| Compound | Symmetry | Theory | Theoretical density [g/cm^3] | Formation energy with respect to competing phases [meV/atom] | E_coh [eV atom⁻¹] |
|---|---|---|---|---|---|
| Co1 F4 Na2 | Pbam | r²SCAN | 3.59 | -4 | 4.16 |